Task: estimate the r2SCAN meta-GGA result for Nb5N7 (space group Immm).
Answer: bandwidth of hyperbolic dispersion 0.27 eV, CIELAB chroma C*ab 13, lightness L* 61, CIELAB a* 1, b* -13 and lowest of the three principal plasma energies 1.28 eV

Task: estimate the an independent-particle absorption spectrum (r2SCAN+rVV10, shifted to HSE06's gap) result for ZnP2S3 (space group P-1).
Answer: birefringence Δn at 589 nm 0.509, refractive index at 589 nm 2.72 and calculated blueshift of the optical absorption onset from the electronic band gap 0.05 eV